Computed values

a Ga dangling bond (backed by three N) near the interface of Si3N4 on the polar faces of GaN, 0.6 Å into the GaN from interface 1, the Ga face, (0001), of GaN against Si3N4, total charge +1, reaction: Ga-H + H on an anion → bare Ga + H2; HSE (remark: one path at one site in one model; not checked against measurements); energy of the reaction's starting state measured from an isolated uncharged dangling bond, H2 in vacuum and a hole at the GaN valence-band top: -3.53 eV; energy of the transition structure minus the summed energies of a lone neutral dangling bond, a gas-phase H2 molecule and a hole at the GaN VB maximum: -2.17 eV; final-state energy relative to the isolated neutral dangling bond, gas-phase H2 and a hole at the GaN VBM: -2.53 eV